Simulation summary

Q: What does DFT-PBE give for Au1 Br1 O1 Sr1 (R3m)?
A: The net spin moment is 0.00 μB/atom.

Task: estimate the r2SCAN+U fit to orders result for double perovskite Lu₂NiMnO₆.
Answer: magnon bandwidth from energy mapping 57 meV, Curie-Weiss temperature from energy mapping 120 K and spin wave stiffness coefficient from exchange constants fitted to spin configurations 51 meV Å²